First-principles data

HSE06 run on Al2Cu2Pt(11-20) surface (space group P3m1, #156), d_slab = 6.1 Å finished: DOS near E_F (about ±0.2 eV) = 0.345 states/eV per atom
HSE06 run on Ag8Y3, (001) film, ~11 Å thick ({210} of the parent cubic lattice) finished: DOS near E_F (about ±0.2 eV) = 0.382 states/eV per atom